| Formula | Space group | Theory | Absorption of a small sphere in water (400 to 700 nm) [μm²/μm³] | Absorption of a small sphere in water (700 to 1350 nm) [μm²/μm³] |
|---|---|---|---|---|
| V2Co9Zn | No. 123 | r2SCAN | 8.9 | 2.8 |
| TaV2Rh | Ama2 | r2SCAN | 11 | 2.6 |
| MoIr5 | No. 65 | r2SCAN | 7.1 | 2.1 |
| ScNiPdAu | No. 119 | r2SCAN | 15 | 3.9 |
| BaNb7O9 | No. 123 | r2SCAN | 19 | 6.2 |
| Ba2Cu4SnSb3 | No. 115 | r2SCAN | 14 | 10 |
| Ca4AuInPb2 | No. 166 | r2SCAN | 29 | 3.3 |
| Rh3Zn2Ga | No. 65 | r2SCAN | 18 | 8.3 |
| BaLaCuSi3 | No. 69 | r2SCAN | 12 | 6.2 |
| Ti6SiSb2 | No. 189 | r2SCAN | 16 | 3.8 |
| MgPd5Au2 | I4/mmm | r2SCAN | 21 | 4.4 |
| ZrRu3Ga2 | No. 164 | r2SCAN | 9.7 | 6.2 |
| Nb4C2SbP | No. 187 | r2SCAN | 14 | 4.6 |
| CaIn2 | No. 194 | r2SCAN | 9.6 | 1.6 |
| BaPd3Si2 | P6/mmm | r2SCAN | 24 | 9.1 |
| Ba2RhIr | No. 160 | r2SCAN+rVV10 | 15 | 6.4 |
| SrAg2BS4 | No. 121 | r2SCAN | 4.3 | 16 |
| Na2Mg2F7 | Fd-3m | r2SCAN | 0.66 | 5.5 |
| ScAl2 | P63/mmc | r2SCAN | 13 | 4.4 |
| Ti3IrS6 | R-3 | r2SCAN | 17 | 9.8 |
| IrAuZn2 | No. 139 | r2SCAN | 20 | 5.6 |
| Fr2TlAgI6 | No. 225 | r2SCAN+rVV10 | 11 | 15 |
| Li5Si2As4 | C2/m | r2SCAN | 3.9 | 8.7 |
| Sr2Pd4In5 | No. 69 | r2SCAN | 29 | 6.1 |
| Mg14InGa | No. 123 | r2SCAN | 5.7 | 1.3 |
| LaPtBN | No. 129 | r2SCAN | 17 | 15 |
| TiNb5Mo6 | No. 71 | r2SCAN | 12 | 3.8 |
| YNiCuAl | R3m | r2SCAN | 26 | 6.2 |
| Hf4AuC2As | No. 187 | r2SCAN | 17 | 5.9 |
| Pd6In2B | No. 225 | r2SCAN | 22 | 3.5 |
| Sr2PdPt3Si4 | No. 115 | r2SCAN | 31 | 4.7 |
| CsPt2B2 | No. 12 | r2SCAN | 3.7 | 13 |